amorphous 5:1:6 indium-gallium-zinc oxide, Zn atom (bonded to 4 O; 3.58 Å from the defect) at an O vacancy holding one H (charge +1; as H on metal; the missing O was bonded to 1 In, 1 Ga and 1 Zn; nearest metals Ga at 1.8 Å, Zn at 2.0 Å, In at 2.5 Å, Zn at 3.3 Å and In at 3.8 Å)
functional: r²SCAN
remark: such values missed their lab check; a learned potential made the glass
C_Q(⁶⁷Zn): 16.3 MHz
asymmetry parameter η of the electric field gradient tensor: 0.63